Calculated properties

Task: estimate the r2SCAN+rVV10 result for a B atom (in B2H6; bonded to 4 H, and to Al of the surface) of reacted B2H6 (rearranged) on clean AlN(101̄0) (θ = 1.08 nm⁻²) (remark: other products may be lower).
Answer: shortest B–H bond length 1.19 angstrom, longest B–H bond 1.30 angstrom, B–Al(surf) bond length 2.35 angstrom and height h above the top non-H atom of the adsorbate-free slab 2.3 angstrom